When ZrFe2Si2 (I4/mmm) is calculated with r2SCAN (remark: With all its spins parallel, the crystal lies 14 meV per spin above this order in r2SCAN, which is far less than in the model. So its spins don't follow the model, and none of these values can be relied on), the mean Fe spin magnetic moment including the spin polarization it induces is 2.5 μB.